Formula & Space group & Functional & r2SCAN Sommerfeld coefficient [mJ/(mol K²)] \\
\hline
CaYRu4Si4 & P4/mmm & r2SCAN with the coupling to phonons & 14.95 \\
B5 C4 Y4 & #71 & r2SCAN with the coupling to phonons & 16.93 \\
Ac1 Sr1 Tl2 & #38 & r2SCAN with the coupling to phonons & 9.69 \\
Hf2Cu & I4/mcm & r2SCAN with the coupling to phonons & 19.27 \\
B6 Mo2 Sc1 & #166 & r2SCAN with the coupling to phonons & 11.58 \\
B1 N1 Sc3 & #107 & r2SCAN with the coupling to phonons & 11.58 \\
As2 Rh1 Ru1 & #11 & r2SCAN with the coupling to phonons & 2.94 \\